With r2SCAN meta-GGA, we obtain for HgInSbSe [R3m] (remark: doubtful: differences from other cells or methods may come from unequal k-meshes, smearings or other settings) a mean linear thermal expansion coefficient at 300 K of 10.40 10⁻⁶/K, a thermal expansion coefficient across the c axis at 300 K of 12.50 10⁻⁶/K, a thermal expansion coefficient along the c axis at 300 K of 6.208 10⁻⁶/K and a mean Grüneisen parameter at 300 K of 1.022.
With HSE06+D3(BJ), we obtain for ordered Zr<sub>0.5</sub>Ti<sub>0.5</sub>Te<sub>2</sub> [P2/m, No. 10] (at 1.5 gigapascals) a lowest optical phonon at the zone centre (negative if imaginary) of 79.18 cm⁻¹.